First-principles data

With hybrid DFT (HSE06), we obtain for Zr-site Si next to Zr-site Si in monoclinic ZrO$_{2}$ (charge -1, spin 1/2, about C1 symmetry, nucleus: Zr with 7 O at 2.02 to 2.29 Å, 3.26 Å from the atom with the most spin) (remark: hardly checked against measurements for such a metal; this charge is never the stable one; the orbital term is left out, and may be large; the isotropic part lacks core polarization) a ⁹¹Zr dipolar hyperfine term T (A∥ = a$_{iso}$ + 2T) of -3.42 MHz.
Calculations on Si-site Al next to a vacant O site in zircon (ZrSiO$_{4}$) (charge 0, spin 1/2, about Cs symmetry, nucleus: Zr with 7 O at 2.09 to 2.23 Å, 3.07 Å from the atom with the most spin) with hybrid DFT (HSE06) (remark: the isotropic part lacks core polarization) yield a ⁹¹Zr dipolar hyperfine term T (A∥ = a$_{iso}$ + 2T) of -6.08 MHz.
Calculations on Hf-site Si next to a vacant O site in ordered Hf$_{0.5}$Zr$_{0.5}$O$_{2}$ (#7) (polar orthorhombic phase, Hf and Zr in alternate (001) planes, charge +1, spin 1/2, on the O site with 2 Hf and 2 Zr at a mean 2.19 Å, about C1 symmetry, nucleus: Zr with 6 O at 2.06 to 2.27 Å, 3.4 Å from the atom with the most spin) with PBEsol on HSE06 geometries (remark: hardly checked against measurements for such a metal; this charge is never the stable one; the orbital term is left out, and may be large; the isotropic part lacks core polarization) yield a ⁹¹Zr dipolar hyperfine term T (A∥ = a$_{iso}$ + 2T) of -8.98 MHz.